Calculated properties

Y2CdCu in P4/mmm was studied in PBEsol, where its formation energy equals -0.24 eV/atom.